Mn2Pd9Tl in P4/mmm / r2SCAN (remark: the magnetic order is undecided) / largest atom-resolved magnetic moment 4.17 μ_B / magnetization 0.63 T / abs((N_↑ − N_↓)/(N_↑ + N_↓)) at EF 36 % / energy of the lowest non-ferromagnetic order relative to the ferromagnetic state 3 meV per magnetic atom